First-principles data

compound  case  theory  zirconium–nitrogen separation along the bond to the leaving group [angstrom]
aqueous Zr(OH)3-NHZr(OH)3  before any attack on the bond shown by the dash  B3LYP-D4/C-PCM  2.279